Task: estimate the r2SCAN+rVV10 result for W2Nb2S4TeSe3 (space group #6) (remark: doubtful: the cell and its end members may not have kept one structure).
Answer: ΔH_mix relative to WNbS2Se2 (R3m) and WNbS2Te2 (R3m) 2.147 meV/atom